a-SiO$_{2}$ with 4.1 Si-CH$_{3}$ groups/nm², etch step (*O)3Si(CH3) + HF(g) + H2O(g) → (*O)2SiF(CH3) + *OH + H2O(g) (HF breaking the Si-O back bond, with H2O as the proton's relay), at the Si that starts bonded to O at 1.62, O at 1.64, O at 1.67 and C at 1.85 Å, whose 1.62 Å bond breaks, 1.45 nm² cell by r2SCAN+rVV10 (remark: not checked against measurements; one patch of a glass that a learned potential made; one site of one small amorphous model) → total binding energy of the two coadsorbed reactants relative to the free molecules and surface (negative if bound) -1.09 eV, reaction energy ΔE at the most favourable site found (isolated reactants to isolated products) -2.15 eV
decomposition step of surface-bound cyclic C(CCHO)CCHCHCH to cyclic C(CCO)CCHCHCH plus adsorbed H on Rh(211) by r2SCAN+rVV10//rev-vdW-DF2 (remark: the same calculation in rev-vdW-DF2 missed its lab check; the slab's lower magnetic state isn't used) → activation energy from the adsorbed reactant 0.71 eV
trigonal In$_{3}$Ni$_{2}$ (P-3m1, no. 164) by LAK (remark: not checked against measurements) → ballistic conductance per unit area across the (0001) plane 0.406 ×10¹⁵ S/m², ballistic conductance per unit area across the (10-10) plane 0.528 ×10¹⁵ S/m², ballistic conductance per unit area across the (11-20) plane 0.517 ×10¹⁵ S/m², ballistic conductance per unit area across the (10-11) plane 0.499 ×10¹⁵ S/m², orientation-averaged ballistic conductance per unit area 0.489 ×10¹⁵ S/m²
amorphous oxide with a metal composition of In:Ga:Zn = 5:1:6, H atom (of a hydroxyl; nearest O at 0.974 and 2.27 Å; its O has Zn at 2.05 Å (which has 4 O), In at 2.15 Å (4 O), Zn at 2.24 Å (5 O)) at interstitial H (charge -1; as a hydroxyl; nearest metals Zn at 2.4 Å, Zn at 2.5 Å, In at 2.5 Å, Zn at 2.5 Å and In at 2.9 Å) by HSE06 on r2SCAN geometries (remark: such values missed their lab check, which had only other elements; a learned potential made the glass; metals trap two of the electrons, and in HSE06 such forms are almost never as stable as charge +1; includes a lasting rearrangement of the glass) → nuclear quadrupole coupling constant C_Q of ²H 0.273 MHz, electric-field-gradient (EFG) asymmetry η 0.04
ion-pair production in the gas phase (e + MoSF$_{4}$ → MoF$_{4}$⁺ + S⁻ + e) by CCSD(T)//ωB97X-D3(BJ) (remark: not checked against measurements; some of this molecule's thresholds have a large triples correction) → thermochemical threshold at 0 K 11.37 eV
AlN(10-10), with one OH on each top Al and one H on each top N, surface O atom (bonded to 2 H and Al; donating an H bond to Cl, donating an H bond to O; 0.1 Å above the adsorbate-free surface's top heavy atom) beside reacted SiCl4 (split into Cl3Si (on O) and Cl (with no bond to the surface)), coverage 1.08 per nm² by r2SCAN+rVV10 (remark: the surface is metastable, as it has a lower form; other products may be lower) → distance from O to its nearest bonded H neighbour 1.01 Å, largest bonded O–H distance 1.03 Å, d_O-Al 1.82 Å, H···acceptor distance of the hydrogen bond donated to Cl 1.89 Å, H···acceptor distance of the hydrogen bond donated to O 1.63 Å
rutile GeO$_{2}$, vacant Ge site complexed with F incorporated on the O sublattice, charge -2, spin 1/2, about Cs symmetry, nucleus: O with 2 Ge at 1.77 to 1.78 Å, 2.79 Å from the atom with the most spin, mean of 2 alike by PBEsol on HSE06 geometries (remark: the sign means little, as η is near 1) → ¹⁷O nuclear quadrupole coupling e²Qq/h -6.10 MHz
beta-Si$_{3}$N$_{4}$ (P6$_{3}$/m, no. 176), interstitial H atom complexed with an interstitial H atom, charge -1, spin 1/2, about Cs symmetry, nucleus: Si with 4 N at 1.71 to 1.73 Å, 3.13 Å from the atom with the most spin, mean of 2 alike by r2SCAN on HSE06 geometries (remark: this charge is never the stable one) → Voronoi atomic spin population ρ 0.023 electrons
reaction [Co(H$_{2}$O)$_{6}$]²⁺(aq) + Cl⁻(aq) ⇌ [CoCl(H$_{2}$O)$_{5}$]⁺(aq) + H$_{2}$O by LC-ωPBE-D3(BJ)/SMD//B3LYP-D4 with no outer waters (remark: the same calculation in ωB97M-V/SMD missed its lab check; the method's mean absolute error on like measurements is 8.8 log units) → log stability constant (log₁₀ K) at 25 °C 8.0
CaF2 (Fm-3m), fluorite-type structure, in tension along [110], other stresses relaxed by r²SCAN → stored elastic energy at 1% elongation 0.4 meV per atom, stored elastic energy at 2.5% elongation 2.6 meV per atom, stored elastic energy at 5% elongation 10.0 meV per atom, stored elastic energy at 7.5% elongation 21.6 meV per atom, stored elastic energy at 10% elongation 36.8 meV per atom
the gas-phase ion-pair formation e⁻ + Zr(NEtMe) → Zr⁻ + NEtMe⁺ (rearranged) + e⁻ by ωB97M-V//ωB97X-D3(BJ) (remark: not checked against measurements; a ground state's spin is unsure; an atom's spin-orbit lowering may be too small) → thermochemical threshold at 0 K 8.28 eV
amorphous In-Zn oxide (In:Zn = 1:1), In atom (bonded to 5 O; 3.98 Å from the defect) at interstitial H (charge -1; as H on metal; nearest metals In at 1.8 Å, Zn at 2.3 Å, Zn at 2.7 Å, Zn at 2.9 Å and Zn at 3.0 Å) by LAK on r2SCAN geometries (remark: such values missed their lab check, which had only other elements; a learned potential made the glass; usually not the lowest form at this charge; includes a lasting rearrangement of the glass) → ¹¹⁵In NQCC (C_Q) 201 MHz
amorphous oxide with a metal composition of In:Ga:Zn = 4:2:3, In atom (bonded to 5 O; to 6 O without the defect; 2.96 Å from the defect) at interstitial H (charge +1; as a hydroxyl; nearest metals Zn at 2.3 Å, Zn at 2.6 Å, Zn at 2.7 Å, In at 2.8 Å and In at 2.8 Å) by r²SCAN (remark: not checked against measurements; a learned potential made the glass; without the cell's charged background, about 0.2 eV higher per unit of positive charge; with the core hole its sign may differ) → In 1s XPS binding energy shift (initial-state approximation) referenced to the mean of all In sites in the defect-free film 0.45 eV, initial-state indium 1s core-electron binding energy minus that of the same atom without the defect 0.06 eV
step in which adsorbed Al(CH$_{3}$)$_{2}$Cl$_{2}$ and adsorbed Ti(CH$_{3}$)Cl$_{2}$ react to give adsorbed Ti(CH$_{3}$)$_{2}$Cl$_{2}$ and adsorbed Al(CH$_{3}$)Cl$_{2}$ on Al-terminated Al$_{3}$Ti(110) by RPBE//rev-vdW-DF2 (remark: this method puts whole depositions too far uphill) → reaction energy at infinite separation of the adsorbed species -0.24 eV
(100) surface of CsCl-type RuAl with one H atom per periodic cell adsorbed on its terminating Al plane, 142 Å² surface cell by PBEsol + Boltzmann transport (remark: the same calculation in r2SCAN missed its lab check on pure metals; a wider cell would probably scatter more) → 1 - p (0 for a specular surface) 0.035, thickness-normalised excess resistivity Δρ·d for one surface of a thick film 0.30 μΩ cm nm, diffuse scattering cross section per defect 3.1 Å², Δ(ρd) at 1 defect/nm², relative to the clean surface 0.26 μΩ cm nm
baddeleyite (ZrO$_{2}$), Ti incorporated on the Zr sublattice, charge -2, spin 1, about C1 symmetry, nucleus: O with 2 Zr at 1.98 to 2.08 Å and 1 Ti at 2.15 Å, 2.15 Å from the atom with the most spin by PBEsol on HSE06 geometries → ¹⁷O A$_{iso}$ 2.22 MHz, ¹⁷O axial hyperfine parameter b with A∥ = a + 2b -0.47 MHz, ¹⁷O nuclear quadrupole coupling e²Qq/h 0.34 MHz, Voronoi atomic spin population ρ 0.016 electrons